Compound, Space group, System, Method, Remark, ⁶⁹Ga isotropic hyperfine coupling [MHz], ⁶⁹Ga anisotropic hyperfine parameter b (A∥ = a + 2b) [MHz]
wurtzite GaN, P63mc, "Ge on Ga's site next to Mn on Ga's site, charge +1, spin 2, about C1 symmetry, nucleus: Ga with 4 N at 1.94 to 1.95 Å, 3.16 Å from the atom with the most spin", r2SCAN on HSE06 geometries, the isotropic part lacks core polarization; in a test radical the isotropic part was over 25% off the all-electron value, 18.2, 1.09
beta-Ga2O3, "C2/m, no. 12", "complex formed by a substitutional In impurity at the Ga site and a Ga vacancy, charge -2, spin 1/2, on the Ga site with 4 O at a mean 1.84 Å and the Ga site with 6 O at a mean 2.00 Å, about Cs symmetry, nucleus: Ga with 4 O at 1.83 to 1.87 Å, 4.29 Å from the atom with the most spin", r2SCAN on HSE06 geometries, the isotropic part lacks core polarization; in a test radical the isotropic part was over 25% off the all-electron value, -5.87, 0.42